Calculated properties

HSE06 hybrid DFT gives osmium incorporated on the hafnium sublattice in monoclinic HfO$_2$ (space group #14) (total magnetic moment 2 μB for q = +2 and 3 μB for q = +1) (remark: a lower electronic state was found; such values missed their lab check) an E$_{rel}$ (q = +2, from the q = +1 geometry) of 1.35 eV, a S$_{HR}$ in charge state +2, from the geometry of charge state +1 of 37, an effective vibrational energy ħΩ of the charge +2 state along the +2/+1 configuration coordinate of 32 meV, an E$_{rel}$ (q = +1, from the q = +2 geometry) of 1.71 eV, a S$_{HR}$ in charge state +1, from the geometry of charge state +2 of 68 and an effective vibrational energy ħΩ of the charge +1 state along the +2/+1 configuration coordinate of 22 meV.